Computed values

## reaction Al(N(CH3)2)2(EtCp)* → Al(N(CH3)2)(EtCp)* + N(CH3)2* on Al/Co-terminated CoAl(110)
r²SCAN+rVV10//rev-vdW-DF2 results
remark: this method puts whole depositions too far uphill; the slab's lower magnetic state isn't used
reaction energy E_rxn, non-interacting separate adsorbates: -0.03 eV

## fluorinated (1̄11) facet of m-HfO₂ (θ_F = 18.3 nm⁻²), C atom (bonded to 2 H, O and C) of intact adsorbed EtOH, coverage = 0.76/nm2
r²SCAN ΔSCF on r²SCAN+rVV10 geometries results
remark: its lab check passed, but had no case like this; the surface is metastable, as it has a lower form; a bond of the surface opens
C 1s XPS peak position on a binding-energy scale zeroed at the adsorbate-free surface's vacuum level and calibrated with one measured line: 292.87 eV

## the gas-phase dissociative electron attachment e⁻ + TiCpF2 → TiCpF⁻ + F
ωB97M-V//ωB97X-D3(BJ) results
remark: not checked against measurements; a ground state's spin is unsure
thermochemical threshold at 0 K: 5.82 eV

## Mg in place of Zn at the 180° domain wall on (11-20) in wurtzite ZnO, the armchair inversion boundary, charge 0, one defect per 116 Å² of wall
HSE06 on r²SCAN+rVV10 geometries results
remark: not checked against measurements
binding energy between defect and domain wall, Eb > 0 for attraction: 0.010 eV
magnitude of ΔE between the domains on either side of the wall: 0.000 eV